{"formula": "wurtzite AlN with Mg on 12.5% of the cation sites and Ti on 12.5% of the cation sites", "case": "stress-free, one quasi-random Al36Mg6Ti6N48 cell", "xc": "r²SCAN+rVV10", "effective coordination number of N": 3.9, "mean bond length of N [Å]": 1.908}
{"formula": "wurtzite AlN with 16.7% Ca and 16.7% Ti on the cation sublattice", "case": "(0001) layer biaxially strained by 0%, one Al32Ca8Ti8N48 quasirandom cell, no configurational averaging", "xc": "r²SCAN+rVV10", "effective coordination number of N": 3.5, "mean bond length of N [Å]": 1.918}